Calculated properties

Crystal, Space group, Case, Method, Remark, Result
HfO₄Si, I4₁/amd, "Si(Hf)–Ti(Hf) pair, charge -1, spin 1/2, about Cs symmetry, nucleus: O with 1 Si at 1.63 Å, 1 Ti at 1.97 Å and 1 Hf at 2.17 Å, 1.97 Å from the atom with the most spin", r²SCAN on HSE06 geometries, -, ¹⁷O NQCC -2.43 MHz; atomic spin population (Voronoi partitioning) 0.018 electrons
"OH-containing amorphous SiO₂ (OH/Si molar ratio 1/6, cell composition Si₃₆O₇₅H₆)", -, "one Cl2 molecule, lowest-energy interstitial site of one cell, centre 3.11 Å from the nearest pristine host atom, shortest contact with the host Cl···O 2.66 Å", r²SCAN on r²SCAN+rVV10 geometries, not checked against measurements; the glass is a bond-switching model, "insertion energy (from the gas phase, negative when bound) -0.15 eV"
amorphous In-Ga oxide (In:Ga = 3:1), -, "O atom (bonded to 4 In; 3.86 Å from the defect) at an O vacancy (charge 0; the missing O was bonded to 4 In; nearest metals In at 1.7 Å, In at 2.3 Å, In at 2.6 Å, In at 2.7 Å and Ga at 2.9 Å)", HSE06 on r²SCAN geometries, such values missed their lab check; a learned potential made the glass; it may ionize in a larger cell, ¹⁷O quadrupole coupling constant (C_Q) 3.23 MHz
the aqueous cleavage of the In-N bond of In(OH)F(H2O)-NHIn(OH)2(H2O) (a cluster model of InN) by H3PO4, -, "3 further explicit waters, etchant at 1 mol/L, a path on which the metal first binds the new group", ωB97M-V/C-PCM//B3LYP-D4, "this method missed its lab check; the change with temperature is unreliable; the metal has fewer neighbors than in many solids, so may react far more easily than its film; the metal may hold too few waters; ωB97M-V's barriers on metals are below measured ones; forms with a further bridge, which can be much lower, were left out", log10 of the per-bond transition state theory rate in s⁻¹ at 80 °C in 1 M etchant 1.3; log10 of the per-bond transition state theory rate in s⁻¹ at 160 °C in 1 M etchant 3.3
TiSi₂O₆ in non-crystalline form, -, "reaction Ti-O + NH3 → Ti-NH2 + H-O of one molecule with one Ti-O bond, at a typical 1.93 Å bond making Ti–O–Ti angles of 92° and 128°, target Ti bonded to 5 O, leaving O to 3 Ti", transition-state theory on r²SCAN+rVV10, not checked against measurements; a learned potential made the glass; other bonds change too; the search is unsure in glasses with a metal; no tunnelling or back reaction, "log10 of the reaction rate per bond in s⁻¹ at 400 °C, in equilibrium with the gas at 1 bar -3.3; log10 of the reaction rate per bond in s⁻¹ at 900 °C, in equilibrium with the gas at 1 bar 1.0"
ordered Mg₀.₂₅Zn₀.₇₅Se, P4̄3m, "Sb(Se) defect, chemically ordered alloy, elemental reservoirs (Δμ_i = 0 for all species)", r²SCAN with HSE06 band edges, not checked against measurements, midgap formation energy 2.94 eV; lowest-formation-energy charge state at midgap 0.00 e
am-Ga₂O₃, -, "O atom (neighbours Ga at 1.83 Å (which has 4 O), Ga at 1.88 Å (5 O), Ga at 2.03 Å (5 O)), pristine structure from quench run 5, 1 eV line broadening, absolute energy scale set by the measured peak of ZnO", r²SCAN with a full core hole, not checked against measurements; a learned potential made the glass, "oxygen K-edge photoabsorption cross section at peak 1 of 3 1.05 Mb; O K-edge XANES peak height (absolute cross section, 2nd of 3 peaks) 0.82 Mb; σ_abs at the 3rd of 3 O K-edge peaks 0.44 Mb"
CH4 adsorbed on graphite(0001), -, "coverage 0.77 per nm², intact", RPBE-D3//r²SCAN+rVV10, -, adsorption energy (negative if bound) -0.15 eV
monoclinic O₂Zr, -, "La(Zr)–N(O) pair, charge 0, on the O site with 4 Zr at 2.15 to 2.27 Å, atom: O with 2 Zr at 1.99 to 2.10 Å and 1 La at 2.29 Å, 2.3 Å from the defect", r2SCAN, -, QTAIM atomic charge of O in the ground state -1.29 e; change in O Bader charge relative to the perfect crystal 0.01 e
reaction Ta(NH3)Cp(CO)2* → Ta(NH2)Cp(CO)2* + H* on N-terminated ε-TaN(10-11), -, -, r²SCAN+rVV10//rev-vdW-DF2, this method puts whole depositions too far uphill; a bond is so stretched that an adsorbate may be little more than its pieces; a pose with a barely broken bond is lower, reaction energy at infinite separation of the adsorbed species -1.47 eV
unmodified copper (100), -, "ordered monolayer of the alcohol C12H26O (R-OH → RO* + ½ H2, R = dodecyl), 3.94 × 10¹⁴ molecules/cm², 1 per cell", optB88-vdW on rev-vdW-DF2 geometries, this kind of calculation missed its lab check; such changes were mostly too negative; noisy by about 0.05 eV, work function change upon coating -0.63 eV
reaction TiCpCl3* → TiCl3* + (Cp)* on Al-terminated Al3Ti(110) precovered with 2.9 CH3CH(CH2)CH3 per nm², -, 1.4 nm² of surface per periodic cell, RPBE//rev-vdW-DF2, "the barrier may be too high, as the path starts above the reactants' lowest state; the layer rearranges into a higher form than its reference, and a lower one may exist; the search may have missed a lower arrangement of the layer; the clean surface's value is doubtful", ΔE_TS relative to the clean surface (gas-phase reference for both) 2.18 eV
"fluorinated monoclinic HfO2(-111), with 18.3 F per nm²", -, "etch step *HfF4 + HF(g) → *HfF4-F + H (on 1 O) (HF splitting its H-F bond), at a site where one Hf atom starts bonded to O at 1.96, O at 1.98, O at 2.22, F at 2.01, F at 2.05, F at 2.14, F at 2.34 Å, 1.31 nm² cell", RPBE//r²SCAN+rVV10, "not checked against measurements; the surface is metastable, as it has a lower form", "pre-reaction adsorption energy, negative for a bound state -0.08 eV; E(product) − E(separated reactants) 1.43 eV"
H-terminated Si₀.₅Ge₀.₅(100)-(2×1) with one H per dimer atom, -, "etch step (*Ge)2(*SiH)Ge• + CF4(g) → (*Ge)2(*SiH)GeF + CF3(g) (the dangling bond taking F from CF4), computational cell spanning 1.22 nm² in the surface plane", transition-state theory on HSE06-D3(BJ)//r²SCAN+rVV10, this method missed its lab check on barriers; one random arrangement of the alloy; semilocal DFT tends to lower or remove radicals' barriers, "log10 reaction rate (s⁻¹ per free site, from gas, 1 Torr, 25 °C) -24.1; log10 reaction rate (s⁻¹ per free site, from gas, 1 Torr, 250 °C) -12.2; log10 reaction rate (s⁻¹ per free site, from gas, 1 Torr, 600 °C) -5.6; log10 of the rate constant in s⁻¹ for passage from the adsorbed state through the TS at 25 °C -16.0"
polar o-HfO₂ with 12.5% of the cations replaced by Gd and 3.12% of the O sites left vacant as compensation, -, "film orientation (001), biaxial strain 0%, one Hf₂₈Gd₄O₆₂ SQS, switching path: uniform, via Pbcm, oxygen through the cation planes", LDA, the same calculation in r2SCAN+rVV10 missed its lab check; real films switch at far lower fields, "E_c,int from the path's maximum slope, forward direction 21.8 MV/cm; E_c (intrinsic, max. path slope, backward) 31.0 MV/cm"
reaction MoO2(acac)2* → MoO2(CH3C(O)CC(CH3)O)(acac)* + H* on Mo(110) precovered with 14.3 Al per nm², -, "1.75 nm² cell, acac: acetylacetonate", RPBE//rev-vdW-DF2, "the barrier may be too high, as the path starts above the reactants' lowest state", activation energy (E_a) relative to the adsorbed reactant state 0.91 eV; transition-state energy relative to the gas-phase reactant -1.28 eV; ΔE_TS relative to the clean surface (gas-phase reference for both) 0.75 eV
S_O near the amorphous HfO₂/MoS₂ monolayer heterointerface, -, "1.4 Å deep in the a-HfO₂ layer measured from interface 2, bonded to 3 Hf", HSE06+D3(BJ), one site in one model, "total spin magnetisation in charge state +2 0.00 μ_B; nearest-neighbor distance of the S atom, to O, charge state +2 1.645 Å; net atomic charge on the S atom from IAO population analysis, charge state +2 0.06 e"
cubic Y2O3, Ia-3, "Ni on Y's site, charge -2, spin 1/2, on the Y site with 6 O at a mean 2.28 Å, about C1 symmetry, nucleus: Y with 6 O at 2.22 to 2.33 Å, 3.24 Å from the atom with the most spin", HSE06, hardly checked against measurements for such a metal; the isotropic part lacks core polarization, smallest-magnitude principal component of A(⁸⁹Y) 3.12 MHz; intermediate-magnitude principal component of A(⁸⁹Y) 3.19 MHz; yttrium-89 principal hyperfine coupling of greatest magnitude 3.68 MHz
corundum (Al₂O₃), -, "vanadium at the Al position, charge +1, spin 1/2, about C1 symmetry, nucleus: O with 1 V at 1.80 Å and 3 Al at 1.91 to 2.07 Å, 1.8 Å from the atom with the most spin", r²SCAN on HSE06 geometries, in a test radical the isotropic part was over 25% off the all-electron value, isotropic ¹⁷O HFCC 6.58 MHz; ¹⁷O dipolar hyperfine coupling T (A∥ = a_iso + 2T) 1.22 MHz
amorphous InGaZnO4 of low density (5.24 g/cm³), -, "O vacancy holding one H (charge 0; as H on metal; the missing O was bonded to 2 Ga and 1 Zn; nearest metals Zn at 1.8 Å, Ga at 2.0 Å, Ga at 2.8 Å, Ga at 3.7 Å and Ga at 4.0 Å)", HSE06, not checked against measurements; a learned potential made the glass, energy measured from the midpoint of the two neighbouring charge states' energies (never thermodynamically stable if positive) 1.54 eV
reaction SiH3CH3* → CH3* + SiH3* on Si-terminated CoSi2(111) precovered with 3.4 acac per nm², -, "1.49 nm² cell, acac: acetylacetonate", RPBE//rev-vdW-DF2, "the surface itself rearranges; the layer has a lower arrangement that the search missed; the layer rearranges into a higher form than its reference, and a lower one may exist; the barrier may be too low, as DFT didn't follow the whole path; the reactant is unbound in this method, so this means little", activation energy (E_a) relative to the adsorbed reactant state 2.42 eV
"H-loss step SiH₂I* → SiHI* + H* on the ScSi(010) slab (Sc/Si-terminated, bulk cell edges c < a < b)", -, -, RPBE//rev-vdW-DF2, "a bond is so stretched that an adsorbate may be little more than its pieces; the barrier may be far too high, as the path may not begin at the reactant's lowest pose; only an estimate, as no saddle converged; a reactant or product has no intact minimum", activation energy (E_a) relative to the adsorbed reactant state 0.29 eV
MgO, Fm3̄m, "B(Mg)–Ti(Mg) pair, charge -1, spin 1, about Cs symmetry, nucleus: O with 5 Mg at 1.98 to 2.06 Å, 4.7 Å from the atom with the most spin", r²SCAN on HSE06 geometries, in a test radical the isotropic part was over 25% off the all-electron value, isotropic ¹⁷O HFCC -3.60 MHz; ¹⁷O dipolar hyperfine coupling T (A∥ = a_iso + 2T) -0.65 MHz
interfacial diffusion of N at the Cu(111)/Ru(0001) coincidence interface, -, "heterointerface cell of 13:12 surface cells at 16.1°, Ru lattice strained to fit by -2.7% and -2.7%", r2SCAN, "this method missed its lab check; an idealized interface; metastable, as the host can rebuild around the defect", energy change on segregation from the lowest-energy site in bulk Cu (negative if energetically favourable) -1.71 eV
amorphous Ga-Zn oxide (Ga:Zn = 2:1), -, "O atom (bonded to 3 Ga at 1.83 to 1.96 Å), defect-free, quenched sample 7", LAK on r²SCAN geometries, such values missed their lab check; a learned potential made the glass, ¹⁷O quadrupole coupling constant (C_Q) 3.65 MHz
gaseous Ge(allyl)Cl3, -, name: (allyl)trichlorogermane, binary-encounter-Bethe (BEB) theory on G0W0 levels//ωB97X-D3(BJ), not checked against measurements, position of the maximum in the electron ionisation cross-section 69 eV
orthorhombic (Pca2_1) Hf₀.₅Zr₀.₅O₂(001) ferroelectric capacitor with W(110) electrodes at zero bias, -, "bcc tungsten constrained to the film's in-plane cell, ordered alloy 8 cationic layers thick, one domain, sharp interfaces, 1/2 surplus nitrogen per outer-layer cation on the top-electrode side, polarization defined against cubic fluorite and pointing away from that side", r²SCAN+rVV10, not checked against measurements, normal component of the electric field within the film (negative if directed against the polarisation) 1.8 MV/cm
α-cristobalite SiO2(101) with 4.9 single silanols per nm², -, "reaction Ge-O-H* + ZnEt2 → Ge-O-ZnEt* + C2H6 (next cycle's ligand exchange; following O-H* + GeCl4 → O-GeCl3* + HCl and then O-GeCl3* + H2O → O-GeCl2(OH)* + HCl and then O-GeCl2(OH)* + H2O → O-GeCl(OH)2* + HCl and then O-GeCl(OH)2* + H2O → O-Ge(OH)3* + HCl; the grafted Ge is bonded to one O of the surface), 1.63 nm² cell", HSE06-D3(BJ)//r²SCAN+rVV10 with a CCSD(T) cluster correction, not checked against measurements; other bonds change too, "energy of reaction ΔE_r (reactants and products both separated) -1.62 eV; net energy change for adsorption plus surface reaction, starting from separated reactants and excluding product desorption -1.96 eV; desorption energy of the gas-phase product 0.34 eV"
intermediate in the aqueous oxidation of the Si-Ge bond of SiH₂(GeH₃)-GeH₃ (a cluster model of SiGe) by HO₂⁻, -, "6 further explicit waters, etchant at 1 mol/L, multistep oxidation; at this point: adduct", ωB97M-V/SMD//B3LYP-D4, -, Wiberg index of the scissile Si–Ge bond to the leaving group 0.74; central Si atomic charge (IAO) 0.57 e; IAO partial charge of the leaving germanium atom 0.00 e; Si–O Wiberg index for the newly created bond 0.37
amorphous gallium zinc oxide with an atomic Ga:Zn ratio of 5:1, -, "Zn atom (bonded to 4 O and 1 H; to 5 O without the defect; 2.20 Å from the defect) at an O vacancy with one H 2.9 Å away (charge -1; as H on metal; the missing O was bonded to 3 Ga; the metals nearest to the vacant site are Ga at 1.5 Å, Ga at 1.6 Å, Ga at 2.1 Å, Ga at 3.1 Å and Ga at 3.5 Å)", r2SCAN, "not checked against measurements; a learned potential made the glass; metals trap two of the electrons; without the cell's charged background, about 0.2 eV higher per unit of positive charge; with the core hole its sign may differ", "initial-state Zn 1s core-level binding energy shift relative to the Zn average in the defect-free film 0.11 eV; Zn 1s BE shift (initial state only, same atom, defective minus pristine) 0.23 eV"
perovskite BaTiO3 with 2 In for Ti and 1 O vacancy in 8 formula units, -, "lowest arrangement found, stress-free, space group P1, pseudocubic axes a ≤ b ≤ c", PBEsol, "the same calculation in r2SCAN+rVV10 missed its lab check; the cell is polar, so this may be a frozen ferroelectric's response", frequency of the soft mode polarized along a 146 cm-1; soft-mode wavenumber along b 147 cm-1; soft TO mode frequency for E ∥ c 98 cm-1; fraction of the a-axis ionic permittivity due to the soft mode 0.12; ratio of the soft-mode dielectric strength to the ionic permittivity along b 0.10; relative weight of the soft mode in the phonon part of the permittivity (E ∥ c) 0.10
"AlN(0001), with three F for every four top Al atoms, after replacing 1.0 N per nm² by 3 F each", -, "removal of one surface atom as AlF3(g), simulation cell with a 1.00 nm² cross-section parallel to the surface", r²SCAN+rVV10, "not checked against measurements; a rebuilt layer, which a real surface needn't reach; an upper bound; the polar slab has an unscreened field", "energy cost of removal at the easiest site found, with any ligands abstracted from the surface 5.27 eV"